Computed values

Within r²SCAN, the (100) surface plane of RuCo2Ni3Al6 (P2/m) (6.0 Å thick layer) (remark: doubtful: the cell isn't fully relaxed) is found to have an electronic density of states near the Fermi level (within about 0.2 eV) of 0.526 states/eV per atom, a spin polarization around the Fermi energy of -12.26 % and a largest local magnetic moment (spin contribution) of 1.269 μ_B.
Cl substituting for Te (site 3 of 3) in Ag2AlTe3 (Cc) (1 in 18) was studied in r²SCAN, where its electronic density of states near the Fermi level (within about 0.4 eV) equals 0.441 states/eV per atom.
Sr3BeN2O (P4/mmm) was studied in HSE06, where its formation energy per atom equals -1.36 eV/atom.
Within N12-SX, the (11-20) surface of NaAcTe2 (R-3m) (7.1 Å film) (remark: doubtful: it includes the strain energy of another functional's geometry) is found to have an E_surf of 0.61 J/m2.
Within LDA+U, Mn3WO6 (R-3) (remark: not the ground state) is found to have a calculated widest band gap in the vicinity of the Fermi level of 1.386 eV and a calculated energy separation between the highest filled and lowest empty states of 1.386 eV.
Within PET-MAD-S 1.6 (machine-learned potential), aluminum replacing gallium in InGaAsSb (Pmn21) (1-in-8 replacement) is found to have a substitution energy E_sub of -0.27 eV.
Within r²SCAN+D3(BJ)-ATM, zinc replacing copper in copper aluminum diselenide (CuAlSe2) (P42/m) (1-in-8 replacement) is found to have a total magnetization of the cell of 1 μ_B and a largest local magnetic moment (spin contribution) of 0.291 μ_B.
Within PBEsol, Fe5Sb4 (I4/m) is found to have a cell length a of 9.232 Å, a cell length c of 3.612 Å, a ρ of 8.267 g/cm^3, a mean nearest-neighbour distance of 2.497 Å and a shortest nearest-neighbor distance of 2.438 Å.
The (001) surface plane of zirconium dodecaboride (ZrB12) (Fm-3m) (3.7 Å thick layer) was studied in r²SCAN, where its E_surf equals 3.85 J/m2.
NaCdPS4 (I-4) was studied in LDA (remark: doubtful: it includes the strain energy of another functional's geometry), where its formation energy per atom equals -0.67 eV/atom.
Within r²SCAN, tin replacing chromium (next to 4 Cr and 4 Ti) in TiCr2Mn (F-43m) (1-in-16 replacement) is found to have a substitution energy E_sub of 0.61 eV.
Within PET-OMat-S+D3(BJ) (machine-learned potential), the (010) surface plane of AgInSTe (Cc) (4.3 Å thick layer) is found to have an E_surf of 0.42 J/m2.
Within r²SCAN, a neutral titanium antisite on the aluminum site (next to 8 Al, 2 Ti and 2 W) in TiNb2WAl12 (Cmm2) (48 atoms per supercell) is found to have an electronic density of states near the Fermi level (within about 0.4 eV) of 0.243 states/eV per atom.
Within r²SCAN+SOC, the (001) surface plane of Li2AuSn2 (I41/amd) (9.8 Å thick layer) is found to have an E_vac − EF of 3.96 eV.
Within PBEsol, the (0001) surface of NiSnO3 (R-3) (9.2 Å film) is found to have an E_vac − EF of 4.99 eV.
Within r²SCAN, the (001) surface plane of HfSn2SiO8 (Immm) (10.0 Å thick layer) is found to have an E_surf of 1.23 J/m2.
Within PBEsol, potassium replacing barium in Ba2ZnAl7 (P-4m2) (1-in-8 replacement) (remark: doubtful) is found to have a substitution energy E_sub of 1.75 eV.
Sc2CrF8 (C2/m) was studied in N12, where its largest local magnetic moment (spin contribution) equals 3.646 μ_B.
Hafnium replacing calcium in CaIrB (C2/m) (1-in-12 replacement) was studied in PET-MAD-S 1.6 (machine-learned potential) (remark: doubtful), where its substitution energy E_sub equals 0.77 eV.
A neutral gallium antisite on the palladium site in MnPd2Ga (P4/mmm) (32 atoms per supercell) was studied in r²SCAN, where its electronic density of states near the Fermi level (within about 0.4 eV) equals 0.438 states/eV per atom, its spin polarization around the Fermi energy equals -25.42 %, its total magnetization of the cell equals 33.97 μ_B and its largest local magnetic moment (spin contribution) equals 4.056 μ_B.
Within HSE06, silver replacing nickel (site 1 of 4) in Ni2InSn (Pmm2) (1-in-12 replacement) (remark: doubtful: the average over energy may be far from the value at the Fermi level itself, and can even change the other way) is found to have an electronic density of states near the Fermi level (within about 0.4 eV) of 0.332 states/eV per atom.
Within r²SCAN+D3(BJ), Ag11AuSn4 (Pm) (well-separated dopants) (remark: doubtful: it includes the strain energy of another functional's geometry) is found to have an E_int of the pair (< 0 for attraction) of 0.029 eV.
TaNbNi2Si2 (Pmn21) was studied in HSE06, where its calculated band gap equals 0.00 eV.
Within r²SCAN, MgPb4S4Se (C2/m) is found to have a calculated widest band gap in the vicinity of the Fermi level of 0.908 eV and a calculated energy separation between the highest filled and lowest empty states of 0.908 eV.
Aluminum replacing gallium (next to 3 As and 1 P) in Ga7P4As3 (Imm2) (1-in-14 replacement) was studied in r²SCAN, where its substitution energy E_sub equals -0.35 eV.
Within r²SCAN+SOC, a neutral gallium vacancy in Ti3Ga2N (P4132) (24 atoms per supercell) is found to have an electronic density of states near the Fermi level (within about 0.4 eV) of 0.798 states/eV per atom.
Within TM, the (11-20) surface of Rb4SeTe (R-3m) (5.8 Å film) is found to have an E_vac − E_CBM of 1.54 eV.
Within LDA, Cd2Si2PAs3 (C2) is found to have a formation energy per atom of -0.12 eV/atom.
Within PET-OMat-S (machine-learned potential), the (010) surface plane of double perovskite La2CoPtO6 (8.7 Å thick layer) is found to have an E_surf of 1.10 J/m2.
Within r²SCAN, tungsten replacing uranium in YUO4 (I41/amd) (1-in-4 replacement) (remark: doubtful: it includes the strain energy of another functional's geometry) is found to have a substitution energy E_sub of 7.04 eV.
Within r²SCAN, the (100) surface of WP2 (Cmc21) (4.7 Å film) (remark: doubtful) is found to have an electronic density of states near the Fermi level (within about 0.2 eV) of 0.578 states/eV per atom.
Within MACE-MPA-0 (machine-learned potential), Na3H2I (Immm) is found to have a formation energy per atom of -0.63 eV/atom.